| Crystal | Space group | System | experimental value | Theory | Remark | Formation energy [eV] |
|---|---|---|---|---|---|---|
| trigonal Al₂InN₂P | P3m1 | neutral N vacancy defect (next to 3 Al and 1 In), vs. pure elements, 24 atoms/cell | - | GGA-PBEsol | - | 3.03 |
| stishovite (SiO₂) | - | neutral O vacancy defect, supercell of 24 atoms, under silicon-rich conditions | - | PET-OMat-S (machine-learned potential) | - | 2.47 |
| galena (PbS) | Fm-3m | neutral Pb-on-S antisite, 32-atom cell, S-rich | - | GGA-PBE | doubtful | 3.80 |
| In5AlAs6 | P1 | neutral In-on-As antisite (site 5 of 6), 24-atom cell, from the pure elements | - | GGA-PBE | doubtful | 1.95 |
| rhombohedral Ge | R3̄m | neutral single vacancy, biaxially strained by +1.6% in the (111) plane, supercell of 32 atoms, pure-element chemical potentials | Ge (Fd-3m): vacancy formation energy 2 eV (from quenched-in acceptor attributed to vacancy, quenching) | GGA-PBE | - | 2.68 |
| bulk Janus 2H-MoSSe | - | neutral Se vacancy defect, vs. pure elements, 24 atoms/cell | - | LDA | - | 2.87 |
| rutile-type VF₂ | - | neutral F self-interstitial, biaxially strained by +0.5% in the (001) plane, supercell of 24 atoms, fluorine-rich | - | GGA-PBEsol | - | -3.14 |
| spinel Ga₂CdO₄ | - | neutral Ga vacancy defect, vs. pure elements, 28 atoms/cell | - | GGA-PBEsol | - | 9.05 |
| Sc3In2N5 | C2/m | neutral In-on-Sc antisite (site 2 of 2), 30-atom cell, from the pure elements | - | PET-OMat-S (machine-learned potential) | - | 4.58 |
| YRu2Si2 | I4/mmm | neutral Y-on-Ru antisite, 25-atom cell, from the pure elements | - | SCAN | doubtful: it includes the strain energy of another functional's geometry | 3.30 |
| tetragonal Al₄P₃As | I4̄2m | neutral O interstitial, biaxially strained by -0.5% in the (001) plane, supercell of 40 atoms, pure-element chemical potentials | - | GGA-PBEsol | - | -1.99 |
| monoclinic AlGaIn₂Sb₄ | Pm | neutral Al-on-Ga antisite, vs. pure elements, 32 atoms/cell | - | MACE-MPA-0 (machine-learned potential) | - | 0.00 |